Computed values

crystal; symmetry; method; average Bader charge of Mn [e]; average Bader charge of Co [e]
Mn₅Co₂; R3̄m; r²SCAN; 0.22; -0.55